DFT results

* orthorhombic ordered GaP0.25As0.75 (Amm2, No. 38): PET-OMAD-S+D3(BJ) (machine-learned potential) Debye temperature from elastic wave velocities 329.3 K
* hexagonal Mg2Ga2O5 (P63/mmc, No. 194): DFT (PBEsol) Debye temperature from elastic wave velocities 479.9 K
* tetragonal CdGa2 (I4/mmm, No. 139), at the lattice parameters of InGa2: hybrid DFT (HSE06) (remark: doubtful: it relaxed to a cell whose proportions differ from the given one's by over 8%) Debye temperature from elastic wave velocities 113.6 K
* rhombohedral niobium gallium carbide (R3m, No. 160): DFT (PBEsol) Debye temperature from elastic wave velocities 533.6 K
* orthorhombic Ti4MnCo (Cmmm, No. 65): DFT (r2SCAN) Debye temperature from elastic wave velocities 457.5 K
* rhombohedral BaGa2HfO6 (R-3, No. 148): DFT (PBEsol) Debye temperature from elastic wave velocities 373.0 K
* rhombohedral Lu2GeSe (R-3m, No. 166), at the lattice parameters of Lu2SiSe: DFT (PBEsol) Debye temperature from elastic wave velocities 265.4 K
* orthorhombic Ni3Fe (Pmmm, No. 47): PET-OMat-S (machine-learned potential) Debye temperature from elastic wave velocities 478.4 K [experiment: Ni3Fe (phase not stated): Debye temperature 400 K (calorimetric, approximate value, specific heat)]